CuAlTe2 [R3m], +3% uniaxial strain along [1-100] by hybrid DFT (HSE06) → strain energy per atom 5.143 meV atom⁻¹, axial stress under uniaxial loading (tensile positive) 1.974 GPa
MgZnTe2 [R3m, rhombohedral], -0.75% (0001) biaxial strain by DFT (r2SCAN) → strain energy per atom 0.929 meV atom⁻¹, mean in-plane stress (negative in compression) -0.624 GPa
CdZnS2 [P-4m2, tetragonal], ε = +1.6% along [001], all other strain components zero by Stillinger-Weber (force field) → strain energy per atom 1.787 meV atom⁻¹, axial stress under uniaxial loading (tensile positive) 1.575 GPa
InAlSb2 [P-4m2, tetragonal], +0.8% (001) biaxial strain by DFT (r2SCAN) → strain energy per atom 0.936 meV atom⁻¹, mean in-plane stress (negative in compression) 0.580 GPa
Se2S [C2, monoclinic], +1% (010) biaxial strain by rVV10 (remark: doubtful: it relaxed to a cell whose proportions differ from the given one's by over 8%) → strain energy per atom 0.971 meV atom⁻¹, mean in-plane stress (negative in compression) 0.601 GPa
MgCd2HgS4 [I-42m, tetragonal], +1% (001) biaxial strain by DFT (r2SCAN) → strain energy per atom 0.710 meV atom⁻¹, mean in-plane stress (negative in compression) 0.454 GPa
A15 V3Au [Pm-3n, cubic], -1.2% (001) biaxial strain by r2SCAN+SOC → strain energy per atom 5.706 meV atom⁻¹, mean in-plane stress (negative in compression) -5.524 GPa
LuMoO4Br [P-1], -1.6% uniaxial strain along [001] by DFT (PBEsol) → strain energy per atom 1.308 meV atom⁻¹, axial stress under uniaxial loading (tensile positive) -1.539 GPa
AgF2 [P21/c], -0.5% biaxial strain in the (001) plane by PET-OMat-S (machine-learned potential) → strain energy per atom 0.058 meV atom⁻¹, mean in-plane stress (negative in compression) -0.116 GPa
Ruddlesden–Popper Sr4Ti3O10, +0.5% (001) biaxial strain by DFT (PBEsol) → strain energy per atom 0.632 meV atom⁻¹, mean in-plane stress (negative in compression) 1.612 GPa
Na2HgSiS4 [I-42m, tetragonal], -1.5% [110] uniaxial strain by PET-OMAD-S (machine-learned potential) → strain energy per atom 0.987 meV atom⁻¹, axial stress under uniaxial loading (tensile positive) -0.899 GPa
Ga4AlP4As [Imm2], +0.8% biaxial strain in the (010) plane by DFT (r2SCAN) → strain energy per atom 1.545 meV atom⁻¹, mean in-plane stress (negative in compression) 1.474 GPa
tetragonal scheelite bismuth vanadium tetraoxide, +2% (001) biaxial strain by DFT (r2SCAN) → strain energy per atom 6.903 meV atom⁻¹, mean in-plane stress (negative in compression) 4.220 GPa
CaAgRhH6 [F-43m, cubic], +1.5% [001] uniaxial strain by DFT (r2SCAN) → strain energy per atom 0.490 meV atom⁻¹, axial stress under uniaxial loading (tensile positive) 1.092 GPa
RbCsMgBrCl3 [I4mm, tetragonal], +3% (001) biaxial strain by PET-OMAD-S (machine-learned potential) → strain energy per atom 7.042 meV atom⁻¹, mean in-plane stress (negative in compression) 1.145 GPa
Ga2Al2PAs3 [Fmm2, orthorhombic], -1.5% (001) biaxial strain by GFN1-xTB (tight binding) → strain energy per atom 2.925 meV atom⁻¹, mean in-plane stress (negative in compression) -1.421 GPa